r2SCAN with HSE06 band edges run on trigonal MgGeTeO6 (space group P-31c), magnesium monovacancy, host decomposition products as atomic reservoirs finished: defect formation energy at mid-gap = 4.08 eV